First-principles data

| formula | space group | case | measured | theory | remark | result |
|---|---|---|---|---|---|---|
| Zr2CdTe | Fm-3m | - | - | DFT-PBEsol | - | formation energy -0.3 eV/atom |
| cesium hafnium iodide | P-3m1 | - | - | DD-r²SCANH with spin-orbit coupling | - | calculated band gap 3.7 eV |
| EuAl2O(BO3)2 | R32 | - | - | DFT-r2SCAN | the magnetic order is undecided | magnetic moment 0.6 μB/atom |
| O3-NaScO2 | R-3m | - | - | rev-vdW-DF2 | - | density 3.54 g/cm³ |
| Zr3NbGa2 | P-3m1 | - | - | DFT-r2SCAN | - | density 7.32 g/cm³; energy above competing phases 43 meV/atom; cohesive energy 5.34 eV/atom; states at Fermi level 0.75 per eV per atom |
| RbCuTiTe3 | C222_1 | - | - | DFT-r2SCAN | - | energy above competing phases 31 meV/atom |
| AgBrCl | P-1 | - | - | DFT (LDA) | - | magnetic moment 0.0 μB/atom |
| RbK2As | Fm-3m | - | - | r²SCAN+rVV10 | - | volume 33 Å³/atom |
| ZnPaSbO6 | P312 | - | - | DFT-r2SCAN | - | magnetic moment 0.0 μB/atom |
| Mg2RuRh | Pmmn | - | - | DFT-r2SCAN | - | largest atomic moment 0.86 μB; magnetisation 0.00 T; size of the spin polarisation at Fermi level 0.0 % |
| sodium fluoroborate | I-42m | - | NaBF4 (orthorhombic, Cmcm): density = 2.47 g/cm³ (293 K) | DFT-r2SCAN | - | density 2.64 g/cm³; energy above competing phases 7 meV/atom; cohesive energy 4.97 eV/atom |
| ThCr2Si2-type KNi2Se2 | I4/mmm | - | - | DFT-r2SCAN | - | least plasma energy over polarisations 1.81 eV; share of sunlight that a flat surface absorbs 68 %; transmittance of daylight through a film 200 nm thick 0.0 % |
| LiLaBe4C4 | P4/mmm | temperature: 300 | - | PET-OMat, anharmonic (SCPH), static frequency at 300 K, on a structure that the potential relaxed and DFT didn't | - | static frequency of the lowest optical mode at Γ at 300 K by SCPH in a learned potential 91 cm⁻¹ |
| copper zinc silicon selenide | Pmm2 | - | Cu2ZnSiSe4 (orthorhombic, wurtzite-derived, Pmn21): band gap = 2.2 eV | DFT-HSE06 | - | calculated band gap 0.6 eV |
| NiGeS | P2_1/c | - | - | DFT-r2SCAN | - | formation energy -0.4 eV/atom |
| KSn2S4 | R-3m | - | - | r²SCAN+rVV10 | - | magnetic moment 0.0 μB/atom |
| tetragonal BaNi2P4 | - | - | - | r²SCAN+rVV10 | - | density 5.17 g/cm³; energy above competing phases -19 meV/atom; cohesive energy 4.52 eV/atom; states at Fermi level 0.36 per eV per atom |
| zincblende aluminum phosphide | F-43m | - | smallest direct gap = 3.6 eV (298 K) | G0W0@r²SCAN | - | least direct gap by G0W0 from r2SCAN 4.49 eV; excess of the least direct gap over the band gap by G0W0 from r2SCAN 1.77 eV |
| tetragonal PbTiO3 | P4mm | - | highest zone-centre phonon = 794 cm⁻¹ (tetragonal, single crystal, A1(LO3) mode, Raman) | r²SCAN+rVV10 | without LO-TO splitting | highest zone-center phonon 677 cm-1 |
| TaRh2B2 | Cc | - | - | DFT-r2SCAN | - | formation energy -0.6 eV/atom |
| cubic thallium(I) iodide | - | - | - | full matrix elements in PBEsol, on HSE06's bands | - | hole mobility from full matrix elements 39 cm²/(V s) |
| NbRh2B2 | P3_1 | pair: Nb Rh | - | PET-MAD, in a cluster expansion on structures that the potential relaxed and DFT didn't | or higher | temperature of full disorder by a learned potential's cluster expansion 4000 K |
| Zn(OH)2 | P212121 | - | - | r²SCAN+rVV10 | - | magnetic moment 0.0 μB/atom |
| Ba2SnH6 | R-3m | - | - | DFT-r2SCAN | - | formation energy -0.1 eV/atom |